Calculated properties

compound; space group; functional; result
CH5B9Br5Cs; P4/nmm; DFT-HSE06; theoretical monolayer bandgap Eg 4.69 eV
CrV3O10; P-4m2; r2SCAN+U+rVV10; "theoretical monolayer bandgap Eg 0.00 eV; theoretical energy gap in the semiconducting spin channel of a single layer 1.89 eV"
LiTl2CuS2; Ibam; DFT-HSE06; theoretical monolayer bandgap Eg 1.77 eV
Cu2ZrTe3; P21/m; DFT-HSE06; theoretical monolayer bandgap Eg 0.50 eV
Nb3TeI3Cl4; P3m1; DFT-HSE06; theoretical monolayer bandgap Eg 1.69 eV
TlTaOBr4; C2; r2SCAN+rVV10; "theoretical monolayer bandgap Eg 1.86 eV; theoretical minimum direct band gap of the monolayer 2.28 eV; theoretical SOC-included band gap Eg of the monolayer 1.78 eV"
La2WTe6O18; P3c1; r2SCAN+rVV10; "theoretical monolayer bandgap Eg 3.01 eV; theoretical minimum direct band gap of the monolayer 3.09 eV; theoretical SOC-included band gap Eg of the monolayer 3.01 eV"
Ge3As2P; C2/m; DFT-HSE06; theoretical monolayer bandgap Eg 2.16 eV
MgSc2I6; C2/m; DFT-HSE06; theoretical monolayer bandgap Eg 0.46 eV
Ac2MgN2I2; I4/mmm; DFT-HSE06; theoretical monolayer bandgap Eg 1.82 eV
SiAsS; P-1; r2SCAN+rVV10; "theoretical monolayer bandgap Eg 2.08 eV; theoretical minimum direct band gap of the monolayer 2.53 eV"
palladium(IV) oxide; R-3m; DFT-HSE06; theoretical monolayer bandgap Eg 3.17 eV
CaIrF6; C2/m; DFT-HSE06; theoretical monolayer bandgap Eg 2.20 eV
CeHBr2; R3m; DFT-HSE06; theoretical monolayer bandgap Eg 4.18 eV
MnC10O2N8H8; P-1; DFT-HSE06; theoretical monolayer bandgap Eg 2.60 eV
Tl2CeBr6; R-3; DFT-HSE06; theoretical monolayer bandgap Eg 2.36 eV
HgTcBr4; P-1; DFT-HSE06; theoretical monolayer bandgap Eg 1.73 eV
Zn4(P2S6)3; C2/m; DFT-HSE06; theoretical monolayer bandgap Eg 2.82 eV
C2H8CuMoN2O4; P21/c; DFT-HSE06; theoretical monolayer bandgap Eg 3.91 eV
scandium sesquiselenide; P-3m1; r2SCAN+rVV10; "theoretical monolayer bandgap Eg 1.79 eV; theoretical minimum direct band gap of the monolayer 2.28 eV"
C4H8BF4LiO; P21/c; DFT-HSE06; theoretical monolayer bandgap Eg 7.02 eV
germanium monoarsenide; R3m; DFT-HSE06; theoretical monolayer bandgap Eg 1.95 eV
Al2Se5; C2/m; r2SCAN+rVV10; "theoretical monolayer bandgap Eg 1.82 eV; theoretical minimum direct band gap of the monolayer 1.92 eV"
CuRhF5; C2/c; r2SCAN+rVV10; "theoretical monolayer bandgap Eg 0.86 eV; theoretical minimum direct band gap of the monolayer 0.86 eV"